Relaxed structures from a DFT study of the reaction Si-C + CH3OH → Si-OCH3 + H-C of one molecule with one Si-C bond in amorphous SiOCN with 11% H (modelled as Si40O40N18C10H14)

They can include metastable forms, forms that only their symmetry keeps from distorting, and reference structures, such as a clean host or a free molecule. Many lattices were held, and may come from another functional. Learned potentials proposed many of the starting structures, and made any amorphous part.

A cell of the film with the gas or its products, at a minimum along the reaction's path (11 C, 18 H, 18 N, 41 O and 40 Si atoms), relaxed in r2SCAN+rVV10:
128
Lattice="11.2097 -0.1051 0.1623 -0.1026 11.5566 -0.0833 0.1609 -0.0828 11.475" pbc="T T T"
O 3.833 5.881 0.034
H 6.06 1.761 0.229
Si 4.229 4.303 0.201
Si 4.951 7.011 0.235
C 5.953 0.679 0.416
O 10.077 9.002 0.503
Si 3.254 9.215 0.54
Si 0.345 9.779 0.493
O 11.014 1.1 0.558
Si 8.024 7.156 0.652
N 1.639 8.665 0.675
C 6.493 6.11 0.789
Si 7.725 0.276 1
Si 4.142 0.525 1.002
H 0.133 3.659 1.083
O 4.299 8.141 1.187
O 8.614 1.624 1.361
O 3.635 10.57 1.379
H 1.474 8.09 1.503
Si 10.203 1.627 1.832
N 4.651 4.196 1.943
O 0.307 10.363 2.044
N 11.061 3.089 2.105
O 8.649 7.155 2.116
O 3.868 1.642 2.218
Si 5.949 5.299 2.34
O 7.581 10.886 2.255
N 7.418 4.584 2.898
Si 8.549 5.897 3.127
Si 4.286 2.973 3.157
O 9.961 5.194 3.202
N 10.292 0.686 3.253
Si 10.984 3.996 3.515
O 5.598 6.425 3.498
Si 10.68 10.653 3.534
O 6.677 8.861 3.631
Si 7.707 10.113 3.67
O 5.741 2.732 3.897
H 0.575 7.912 3.948
N 9.351 9.574 3.933
O 8.193 2.012 3.998
O 0.938 5.027 3.981
Si 7.241 3.323 4.056
H 4.609 -0.072 4.261
Si 6.485 7.454 4.422
Si 9.661 1.585 4.539
H 2.148 3.024 4.523
C 8.231 6.811 4.635
O 10.55 2.936 4.678
C 3.193 3.267 4.761
O 0.372 10.876 4.781
C 0.078 7.67 4.898
H 2.972 10.947 4.903
Si 9.483 8.169 4.991
O 7.228 10.99 4.988
C 4.037 11.104 5.091
H 3.534 2.376 5.325
Si 0.406 5.874 5.321
H 4.51 10.155 5.367
N 7.689 3.998 5.56
H 0.561 8.315 5.649
Si 8.504 5.5 5.84
O 5.684 7.757 5.796
N 9.608 0.589 5.925
O 3.907 5.928 6.065
O 4.231 0.503 6.245
Si 2.99 4.577 6.222
N 10.166 5.203 6.244
Si 11.105 -0.148 6.433
Si 8.029 0.147 6.363
H 5.156 0.774 6.356
O 1.545 5.377 6.365
O 8.967 8.614 6.488
O 7.193 1.522 6.7
O 0.628 1.258 6.887
Si 4.647 7.132 6.875
Si 7.577 3.094 7.008
O 7.742 6.073 7.119
O 11.056 10.285 7.532
O 3.93 8.389 7.613
O 8.065 10.767 7.593
O 3.149 3.796 7.685
H 3.298 11.315 7.706
Si 10.312 4.435 7.778
H 1.395 7.597 7.867
Si 8.434 9.197 7.897
N 9.002 3.331 7.958
O 0.367 3.609 8.033
N 6.372 3.828 7.989
O 5.309 6.304 8.081
Si 6.691 5.507 8.192
Si 0.426 2.01 8.331
O 6.991 8.681 8.496
N 2.94 10.819 8.53
C 1.448 8.268 8.731
Si 3.082 9.146 8.81
Si 0.103 9.523 8.788
O 10.361 5.667 8.872
Si 3.131 2.86 9.05
N 1.879 1.675 9.131
O 4.585 2.057 9.055
Si 5.972 2.832 9.327
C 9.61 8.652 9.25
N 10.23 1.491 9.513
O 7.323 1.879 9.486
Si 8.831 2.564 9.524
C 7.563 6.137 9.627
Si 9.352 6.681 9.626
H 1.301 7.646 9.627
Si 2.305 0.165 9.883
Si 6.846 7.813 9.856
O 5.323 7.66 10.285
C 0.579 10.707 10.259
O 3.536 9.314 10.403
Si 10.494 0.29 10.749
N 5.816 3.852 10.699
C 2.915 3.551 10.802
N 8.623 3.73 10.812
H 2.215 4.397 10.807
H 6.08 0.165 10.875
Si 7.232 4.833 10.921
Si 9.076 9.377 10.905
H 9.476 4.206 11.105
N 8.868 11.073 11.126
O 3.254 0.611 11.189
H 2.419 2.713 11.29
O 9.495 6.465 11.268
N 7.67 8.483 11.279

A cell of the film after the reaction (11 C, 18 H, 18 N, 41 O and 40 Si atoms), relaxed in r2SCAN+rVV10:
128
Lattice="11.2097 -0.1051 0.1623 -0.1026 11.5566 -0.0833 0.1609 -0.0828 11.475" pbc="T T T"
O 3.976 5.987 0.014
H 6.149 1.876 0.125
Si 4.339 4.397 0.111
Si 5.099 7.12 0.196
C 6.02 0.797 0.306
O 11.124 1.097 0.447
O 10.231 9.06 0.373
Si 0.482 9.872 0.398
Si 8.172 7.231 0.55
Si 3.488 9.389 0.637
C 6.629 6.198 0.71
N 1.856 8.868 0.682
Si 7.796 0.348 0.847
H 0.252 3.695 0.915
Si 4.232 0.65 0.973
O 8.696 1.699 1.171
O 4.495 8.234 1.203
H 1.661 8.299 1.509
O 3.822 10.729 1.504
Si 10.273 1.686 1.669
N 11.143 3.138 1.93
N 4.737 4.296 1.854
O 0.356 10.459 1.949
O 8.794 7.234 2.017
O 7.636 10.953 2.097
O 3.932 1.785 2.155
Si 6.031 5.397 2.253
N 7.487 4.677 2.804
Si 8.632 5.97 3.018
N 10.29 0.77 3.1
Si 4.349 3.108 3.085
O 10.026 5.225 3.053
Si 11.055 4.03 3.345
O 5.652 6.501 3.423
Si 10.699 10.762 3.413
H 11.157 7.215 3.452
O 6.739 8.927 3.512
Si 7.738 10.204 3.53
O 8.187 2.103 3.807
O 5.781 2.882 3.85
O 1.033 5.003 3.834
N 9.381 9.678 3.814
Si 7.29 3.433 3.965
Si 6.555 7.533 4.328
Si 9.642 1.687 4.362
C 0.041 7.588 4.355
H 0.853 8.31 4.368
O 10.568 3.004 4.506
H 2.25 3.106 4.546
C 8.297 6.883 4.524
C 3.294 3.403 4.716
O 0.352 11.067 4.678
Si 9.548 8.247 4.827
O 7.239 11.106 4.816
Si 0.48 5.921 5.125
H 3.719 2.554 5.283
N 7.795 4.07 5.464
Si 8.605 5.578 5.733
O 5.807 7.85 5.728
H 1.014 9.425 5.708
N 9.575 0.762 5.779
N 10.271 5.276 6.115
O 3.978 6.102 6.06
H 2.205 8.149 6.055
Si 8.012 0.243 6.215
Si 3.083 4.731 6.155
O 1.625 5.511 6.203
Si 11.068 0.109 6.295
O 9.157 8.67 6.371
C 1.736 9.065 6.42
H 2.502 9.829 6.54
O 7.224 1.619 6.615
O 0.679 1.48 6.713
Si 7.683 3.164 6.912
Si 4.804 7.264 6.861
O 7.87 6.151 7.028
O 8.063 10.799 7.393
O 10.853 10.703 7.511
O 3.233 3.912 7.603
O 1.092 8.752 7.646
Si 10.432 4.526 7.664
O 4.225 8.546 7.676
Si 8.537 9.266 7.749
H 3.442 11.109 7.766
N 9.122 3.412 7.851
N 6.497 3.911 7.906
O 0.492 3.726 7.981
O 5.447 6.362 8.022
Si 6.833 5.578 8.112
Si 0.543 2.115 8.227
O 7.118 8.725 8.391
Si 0.121 9.725 8.516
H 2.264 6.949 8.556
N 3.028 10.709 8.601
O 10.478 5.765 8.742
Si 3.24 2.943 8.949
N 2.02 1.705 8.984
O 4.697 2.147 8.964
C 9.735 8.735 9.118
Si 3.435 9.067 9.051
Si 6.091 2.917 9.239
N 10.357 1.593 9.423
O 7.446 1.969 9.406
Si 8.953 2.661 9.428
C 7.699 6.213 9.544
Si 9.487 6.77 9.514
C 2.42 7.547 9.457
Si 2.404 0.212 9.831
Si 6.974 7.878 9.762
H 1.439 7.728 9.897
C 0.684 10.745 10.109
H 2.961 6.947 10.186
O 5.449 7.733 10.218
Si 10.589 0.344 10.614
N 5.927 3.945 10.611
O 3.95 9.608 10.554
C 3.021 3.658 10.689
N 8.746 3.824 10.716
H 2.332 4.514 10.677
H 6.092 0.286 10.768
Si 7.351 4.917 10.837
Si 9.216 9.442 10.786
H 9.597 4.316 10.992
N 8.964 11.131 10.989
O 3.293 0.678 11.181
H 2.513 2.834 11.197
O 9.643 6.55 11.158
N 7.812 8.551 11.172
